Formula, System, Theory, Remark, "Electronic energy change of the reaction, ΔE [eV]", Gibbs free energy of reaction at 200 °C and 1 bar partial pressure of each gas [eV], Gibbs free energy of reaction at 300 °C and 1 bar partial pressure of each gas [eV], Gibbs free energy of reaction at 400 °C and 1 bar partial pressure of each gas [eV]
reaction W(C6H6)2(g) + 12/17 (CH3)3CNH2(g) → W(s) + 42/17 chd(g) + 6/17 N2(g), "chd: 1,3-cyclohexadiene", RPBE//rev-vdW-DF2, "this method missed its lab check, putting depositions too far uphill", -0.72, -1.68, -1.87, -2.06
the reaction Rh(CH2CHCH2)(CO)2(g) + 4 O2(g) → Rh(s) + 5 CO2(g) + 5/2 H2(g), -, optB88-vdW//rev-vdW-DF2, "this method missed its lab check, putting depositions too far uphill", -17.16, -18.48, -18.69, -18.92
the reaction Ti(N(CH3)2)3Cp(g) + 2 SiH2Cl2(g) → TiSi2(s) + CpH(g) + 3 CH3NCH2(g) + H2(g) + 4 HCl(g), -, optB88-vdW//rev-vdW-DF2, "this method missed its lab check, putting depositions too far uphill", 7.67, 3.10, 2.27, 1.43
the reaction Ni(iPr-dad)2(g) + 25/2 O2(g) → Ni(s) + 12 CO2(g) + 4 HCN(g) + 13 H2(g) + H2O(g), "iPr-dad: 1,4-diisopropyl-1,4-diazabutadiene", rev-vdW-DF2, "this method missed its lab check, putting depositions too far uphill", -39.74, -52.68, -54.84, -57.04
reaction MoO2(acac)2(g) + 5/6 NH3(g) → Mo(s) + 7/4 Hacac(g) + 5/4 CO(g) + 5/12 N2(g) + 5/4 H2O(g), "Hacac: acetylacetone (enol), acac: acetylacetonate", rev-vdW-DF2, "this method missed its lab check, putting depositions too far uphill", 3.14, 0.78, 0.34, -0.10